Computed values

compound & symmetry & system & functional & remark & computed optical gap (first bright exciton, based on the G₀W₀ band gap) [eV] \\
\hline
AsHS2 & Pna2_1 & gap: G0W0 & the Bethe-Salpeter equation (on r2SCAN's bands, from G0W0's gap) & - & 3.49 \\
orthorhombic calcium zirconium trioxide & - & gap: G0W0 & the Bethe-Salpeter equation (on r2SCAN's bands, from G0W0's gap) & - & 5.75 \\
Na3Ti2Si2O8(PO4) & Cc & - & the Bethe-Salpeter equation (on r2SCAN's bands, from G0W0's gap) & - & 4.85 \\
YScO3 & Pnma & gap: G0W0 & the Bethe-Salpeter equation (on r2SCAN's bands, from G0W0's gap) & - & 6.40 \\
hexagonal Sm(OH)3 & - & - & the Bethe-Salpeter equation (on r2SCAN's bands, from G0W0's gap) & 4f levels left out & 6.02 \\
Hf2TiO6 & P42/mnm & - & the Bethe-Salpeter equation (on r2SCAN's bands, from G0W0's gap) & - & 4.44 \\
Sc4In2O9 & P-3c1 & - & the Bethe-Salpeter equation (on r2SCAN's bands, from G0W0's gap) & - & 5.64 \\
CaZn2F6 & P-31m & - & the Bethe-Salpeter equation (on r2SCAN's bands, from G0W0's gap) & - & 7.96 \\
Hf3SiO8 & I-42m & gap: G0W0 & the Bethe-Salpeter equation (on r2SCAN's bands, from G0W0's gap) & - & 6.64 \\
Na3NdBr6 & R-3 & gap: G0W0 & the Bethe-Salpeter equation (on r2SCAN's bands, from G0W0's gap) & 4f levels left out & 5.90 \\
anatase-type zirconium(IV) oxide & - & gap: G0W0 & the Bethe-Salpeter equation (on r2SCAN's bands, from G0W0's gap) & - & 5.88 \\
SrNdAlO4 & I4mm & - & the Bethe-Salpeter equation (on r2SCAN's bands, from G0W0's gap) & 4f levels left out & 5.53 \\
LiNbO3-type MgTiO3 & R3c & gap: G0W0 & the Bethe-Salpeter equation (on r2SCAN's bands, from G0W0's gap) & - & 4.95 \\
(CH9N6)(C2H3O2N6) & P-1 & - & the Bethe-Salpeter equation (on r2SCAN's bands, from G0W0's gap) & - & 4.96 \\
calcium-ferrite-type CaGa2O4 & Pnma & - & the Bethe-Salpeter equation (on r2SCAN's bands, from G0W0's gap) & - & 5.65 \\